amorphous mixed oxide of indium, gallium and zinc in the atomic proportions 3:1:1, In atom (bonded to 6 O; to 5 O without the defect; 3.14 Å from the defect) at an O vacancy (charge +2; the missing O was bonded to 4 In; nearest metals In at 2.2 Å, In at 2.6 Å, In at 2.7 Å, In at 3.1 Å and In at 3.6 Å) | LAK on r²SCAN geometries (remark: such values missed their lab check, which had only other elements; a learned potential made the glass) | quadrupole coupling constant C_Q of ¹¹⁵In -285 MHz
the aqueous cleavage of the Si-N bond of Si(CH3)(NH2)2-NHSiH3 (a cluster model of SiCN) by F⁻ with NH4⁺, 3 further explicit waters, etchant at 1 mol/L, its parts already together, associative path | r²SCAN-D4/SMD//B3LYP-D4 (remark: this method missed its lab check; the change with temperature is unreliable; probably overstates the barrier, as another protonated group would leave first; ωB97M-V's Si-N barriers are far below those from measured etch rates) | log10(k_Eyring/s⁻¹) per bond at 80 °C with 1 mol/L pre-associated etchant 4.4
elementary step N2H4* + F* ⟶ NH2NH* + HF* on F-precovered Mo(321) at 10.8 F per nm², slab cell with a surface area of 1.11 nm² | harmonic transition-state theory on r²SCAN+rVV10//rev-vdW-DF2 (remark: the same calculation in rev-vdW-DF2 missed its lab check on clean surfaces' barriers) | 300 °C reverse rate constant per site at unit coverages, log10(k/s⁻¹) 8.2
amorphous mixed oxide of indium, gallium and zinc in the atomic proportions 10:1:1, In atom (with a share of the trapped electrons; neighbours O at 2.15, 2.16, 2.26 and 2.28 Å; nearest metal In at 3.10 Å; 4.09 Å from the defect) at interstitial H (charge -1; as a hydroxyl; nearest metals In at 2.7 Å, In at 2.8 Å, Zn at 2.9 Å, In at 3.2 Å and In at 3.3 Å) | DFT-r2SCAN (remark: not checked against measurements; a learned potential made the glass; it may ionize in a larger cell; metals trap two of the electrons, and in HSE06 such forms are almost never as stable as charge +1; without the cell's charged background, about 0.2 eV higher per unit of positive charge; with the core hole its sign may differ) | initial-state In 1s core-level binding energy shift relative to the In average in the defect-free film 0.54 eV | In 1s binding energy shift in the initial-state approximation, relative to the same atom without the defect 0.54 eV
hexafluoroacetylacetone (enol form) adsorbed on clean MgO(100), coverage 0.71 × 10¹⁴ cm⁻², molecular state | HSE06-D3//r²SCAN+rVV10 (remark: not checked against measurements; at best metastable, as a reacted form is lower in r2SCAN+rVV10; a bond of the surface opens) | adsorption energy (negative if bound) -1.50 eV
alpha-cristobalite SiO2 (101) surface carrying 4.9 × 10¹⁴ single silanols/cm², band of the rock of CH3 bonded to N (the highest in wavenumber of 3 such; 3 modes per cell) at the reacting site before the step O-Mo(NMe2)3* → O-MoH(NMe2)2* + MeN=CH2 (earlier: Mo(NMe2)4 binds at O-H and loses NMe2 as HNMe2), 1.6 nm² per periodic cell | DFT-PBEsol (remark: not checked against measurements) | IIR per cell (E ⊥ surface) 5.1 km/mol
Ru on one Ti site 2.2 Å below the TiN(100) surface | r²SCAN+rVV10 on rescaled rev-vdW-DF2 geometries (remark: the same calculation in rev-vdW-DF2 missed its lab check on pure metals) | Ru-for-Ti substitution energy vs. solid ruthenium and titanium 4.84 eV | seg. energy (ref. like site at depth 4.2 Å, negative favors this site) -0.49 eV
Ta in Im-3m, Br bound to a monovacancy, Br coordinated by 11 Ta | DFT-r2SCAN | lowest of the three local vibrational mode energies of Br (host atoms fixed) 7 meV | Br LVM energy (middle of 3 modes, fixed host) 10 meV | highest Br vibrational frequency ħω in the rigid-lattice approximation 15 meV
pristine C54 TiSi2(001), surface Si atom (bonded to 4 Ti and Si, and to Ti of the adsorbate; 0.1 Å above the adsorbate-free surface's top heavy atom) beside reacted TiCp(NMe2)3 (split into C6H18N3Ti (on Si and Ti) and C5H5 (on Ti)), at a coverage of 0.64/nm² | RPBE ΔSCF on r²SCAN+rVV10 geometries (remark: its lab check passed, but had no case like this; the thin slab distorts; the surface is metastable, as it has a lower form; other products may be lower) | EB(Si 2p3/2) (EF = 0, calibrated to one experimental line) 99.12 eV | Si 2p3/2 core-level shift with respect to the substrate line 0.04 eV
amorphous mixed oxide of indium, gallium and zinc in the atomic proportions 2:1:3, O atom (bonded to 2 Ga and 1 Zn; 3.74 Å from the defect) at an O vacancy holding one H (charge -1; as H on metal; the missing O was bonded to 1 In and 3 Zn; nearest metals In at 1.6 Å, Zn at 2.0 Å, Zn at 2.0 Å, Zn at 2.2 Å and Zn at 3.1 Å) | DFT-r2SCAN (remark: not checked against measurements; a learned potential made the glass; it may ionize in a larger cell; metals trap two of the electrons, and in HSE06 such forms are almost never as stable as charge +1; without the cell's charged background, about 0.2 eV higher per unit of positive charge; with the core hole its sign may differ) | initial-state O 1s core-level binding energy shift relative to the O average in the defect-free film 0.24 eV | O 1s binding energy shift in the initial-state approximation, relative to the same atom without the defect -0.10 eV
alpha-Al2O3 in R-3c, C-vacancy pair (C(O)–V(O)), total magnetic moment 1 μB for q = -1 and 0 μB for q = -2, metastable configuration at q = -2 | HISS (remark: such values missed their lab check) | vertical emission energy for radiative electron capture at charge state -1 1.73 eV | vertical absorption energy for exciting an electron from the defect at charge -2 to the conduction band 4.60 eV | vertical transition energy for radiative hole capture, initial charge state -2 4.85 eV | E_abs for hole photoemission to the valence band from q = -1 (vertical) 7.72 eV
amorphous HfO2 with 6.7 F per nm², F atom (bonded to Si) of intact adsorbed SiF4, coverage 0.84 per nm² | r²SCAN ΔSCF on r²SCAN+rVV10 geometries (remark: its lab check passed, but had no case like this; one small patch, and a learned potential made the glass; the surface is metastable, as it has a lower form; a bond of the surface opens) | F 1s core ionization energy (relative to the vacuum level of the surface with no adsorbate, calibrated using one experimental peak) 692.08 eV
the aqueous cleavage of the Si-Si bond of SiF3-SiF3 (a cluster model of silicon) by OH⁻, 3 further explicit waters, etchant at 1 mol/L, an alternative to the lowest path found, associative path | ωB97M-V/SMD//B3LYP-D4 (remark: this method missed its lab check) | activation free energy at 25 °C (largest rise from the reactants or any earlier minimum) 41.1 kJ/mol
NiCp(NO) adsorbed on Al/Ni-terminated NiAl(110) precovered with 22.4 Ni per nm², slab cell with a surface area of 0.94 nm² | r²SCAN+rVV10//rev-vdW-DF2 (remark: the same calculation in rev-vdW-DF2 missed its lab check on clean surfaces; the surface itself rearranges; may include the slab's own magnetism; the layer rearranges into a higher form than its reference, and a lower one may exist; an adsorbed state may be short-lived; it binds differently on the clean surface) | change in E_ads with respect to the pristine surface (positive = less strongly bound) -1.03 eV
cubic SrTiO3 in Pm-3m, interstitial Pt | DD-RSH-CAM | distance between Pt and its nearest neighbor O in the +4 charge state 1.90 Å | distance between Pt and its nearest neighbor O in the +3 charge state 1.90 Å | distance between Pt and its nearest neighbor O in the +2 charge state 2.01 Å | distance between Pt and its nearest neighbor O in the +1 charge state 2.08 Å
Al diffusion along the Σ13 (31-40)[0001] symmetric tilt grain boundary in hcp Ru | DFT-PBEsol (remark: the same calculation in r2SCAN missed its lab check) | energy of substitutional Al relative to the lowest-energy Al configuration there 0.00 eV | energy of the Al–vacancy complex on Ru sites above the most stable Al configuration there 1.30 eV | Al interstitial(cy) energy relative to the Al ground-state configuration there 1.91 eV